formula; space group; case; theory; remark; result
wurtzite aluminium nitride; P6_3mc; technetium at the aluminum position, charge -1, spin 5/2, about C3v symmetry, nucleus: Tc with 4 N at 2.14 to 2.15 Å, part of the defect and with the most spin; r2SCAN on HSE06 geometries; "transition-metal guests' couplings missed their lab check; the orbital term is left out, and may be large"; "⁹⁹Tc Fermi-contact hyperfine constant -252 MHz; ⁹⁹Tc dipolar hyperfine constant b (A∥ = a + 2b) 0.23 MHz"
the gas-phase silylation BBr3 + SiHCl3 → BBr2SiCl3 + HBr; -; -; PBE0-D3(BJ)//ωB97X-D3(BJ); not checked against measurements; Δ‡H at 298 K (singlet PES, referenced to separated reactants) 131.7 kJ mol⁻¹
elemental rhodium; Fm-3m; random distribution of Zr on the Rh sublattice, N_defects/N_sites = 2.9/100; r2SCAN on PBEsol geometries; -; electronic density of states at the Fermi energy, N(EF) 1.1 states/(eV atom)
α-cristobalite SiO2(101) surface with 4.9 single silanol groups per nm²; -; "band of the O-H stretch of OH bonded to Si (the higher in wavenumber of 2 such; one mode per cell) at the reacting site after the step O-SiMe3* + Si2Cl6 → O-Si(SiCl3)Cl2* + SiMe3Cl (earlier: SiMe3(NMe2) binds at O-H and loses NMe2 as HNMe2; SiCl3 = trichlorosilyl), A_cell = 1.6 nm²"; PBEsol; "such values missed their lab check in r2SCAN+rVV10; the product may have lower forms"; harmonic frequency 3669 1/cm
amorphous HfO2 on amorphous InGaZn4O7; -; "O atom (bonded to 3 Zn at 1.94 to 2.08 Å and 1 In at 2.21 Å; 4.9 Å from the defect's centre; 3.3 Å into the amorphous InGaZn4O7 from the interface) at an O vacancy with added N (charge +2; spin moment 1 μB; 0.6 Å into the amorphous HfO2 from the interface) in a stack"; r2SCAN ΔSCF on HSE06 geometries; "atoms' shifts narrowly missed their lab check; one small model of the interface; the mean of any spin-split line; includes a wider rearrangement of the stack"; O 1s core-electron binding energy shift (ΔCEBE), zeroed at the interior average of the amorphous InGaZn4O7 film without the defect 0.32 eV
interstitial H in amorphous In-Hf oxide (In:Hf = 5:1); -; mean over samples; DD-PBE0; "a learned potential made the glass; not checked against measurements; some of its traps are shallow in r2SCAN, and may ionise in a larger cell"; E_CBM − ε(+1/-1), each charge state in its own ground-state site -0.33 eV
diamond(111) that is otherwise H-covered; -; "reaction PH2* → PH* + H* (decomposition of an adsorbed fragment; the group's H moves to a surface C atom that is two bonds from its site) at two neighbouring top atoms (C-PH2 and bare C), lateral cell size 0.88 nm²"; HSE06-D3(BJ)//r2SCAN+rVV10 with a ωB97M-V cluster correction; not checked against measurements; E_rxn -0.88 eV
N2 adsorbed on CH2CHCHCH2-precovered Mo(110) with 1.8 CH2CHCHCH2 per nm²; -; lateral cell area: 1.12 nm²; rev-vdW-DF2; the layer has a lower arrangement that the search missed; "closest N(ads)–Mo(surf) contact 2.06 angstrom; length of the N–N bond in the adsorbed state 1.32 angstrom"
zinc-blende aluminium arsenide; F-43m; interstitial phosphorus atom; HSE06; the guest may have taken a host atom's site; distance between P and its nearest neighbor Al in the +3 charge state 2.42 angstrom
aqueous wet-etch step in which two HF together break the Si-N bond of the SiCN model Si(CH2SiH3)(OH)2-NHSiH3; -; with 3 extra water molecules treated explicitly, 1 mol L⁻¹ preassembled etchant, via an associative pathway; LC-ωPBE-D3(BJ)/SMD//B3LYP-D4; "this method missed its lab check; the change with temperature is unreliable; ωB97M-V's Si-N barriers are far below those from measured etch rates"; base-10 logarithm of the per-bond Eyring rate in s⁻¹ at 80 °C and a pre-associated etchant concentration of 1 mol L⁻¹ 4.9
amorphous Ga-Zn mixed oxide with a molar Ga-to-Zn ratio of 1:1; -; "O atom (bonded to 1 Ga and 2 Zn; 3.22 Å from the defect) at an O vacancy (charge +2; the missing O was bonded to 2 Ga and 1 Zn; nearest metals Zn at 1.5 Å, Ga at 2.1 Å, Ga at 2.9 Å, Zn at 3.1 Å and Ga at 3.3 Å)"; r²SCAN; "not checked against measurements; a learned potential made the glass; includes a lasting rearrangement of the glass; without the cell's charged background, about 0.2 eV higher per unit of positive charge; with the core hole its sign may differ"; "O 1s binding energy shift in the initial-state approximation, relative to the O mean in the pristine film -0.03 eV; O 1s binding energy shift without final-state effects, relative to the same atom in the absence of the defect -0.01 eV"
amorphous In-Ga oxide (In:Ga = 2:1); -; O atom (neighbours Ga at 1.86 Å (which has 4 O), Ga at 1.89 Å (6 O), In at 2.17 Å (6 O)), defect-free, quenched sample 8; r²SCAN; "not checked against measurements; a learned potential made the glass"; O 1s binding energy shift in the initial-state approximation, relative to the O mean in the pristine film 0.06 eV